Computed values

* low-cristobalite SiO2(101) (single-silanol coverage: 4.9 nm⁻²), band of the symmetric Ga-C stretch of CH3 bonded to Ga (one mode per cell) at the reacting site after the step Hf-O-H* + GaMe3 → Hf-O-GaMe2* + CH4 (earlier: HfCl4 binds at O-H and loses Cl as HCl, then H2O replaces the grafted group's Cl with OH, releasing HCl (three times)), 1.6 nm² surface cell: rev-vdW-DF2 (remark: the product may have lower forms) mean bond distance of the stretching bonds 1.960 Å